DFT results

LaPd2Al2 in P4/nmm by r2SCAN meta-GGA → crystallographic density D_x 6.83 g/cm³, energy above the lowest-energy combination of other phases 0 meV per atom, cohesive energy E_c 4.75 eV atom⁻¹, density of states at the Fermi level 0.71 per eV per atom
Y4AuHg3 in P4/mmm by r2SCAN meta-GGA → crystallographic density D_x 9.66 g/cm³, energy above the lowest-energy combination of other phases 12 meV per atom, cohesive energy E_c 3.33 eV atom⁻¹, density of states at the Fermi level 0.63 per eV per atom
HgO in Cmcm by r²SCAN+rVV10 → crystallographic density D_x 11.01 g/cm³, energy above the lowest-energy combination of other phases 56 meV per atom, cohesive energy E_c 2.19 eV atom⁻¹; vs experiment: HgO (Pnma): cohesive energy 400 kJ/mol (heats of formation); HgO (montroydite, Pnma): density 11.21 g/cm³ (298 K, X-ray density)
Cs2SnO3 (cesium stannate) in Cmcm by r²SCAN+rVV10 → crystallographic density D_x 5.73 g/cm³, energy above the lowest-energy combination of other phases -62 meV per atom, cohesive energy E_c 4.10 eV atom⁻¹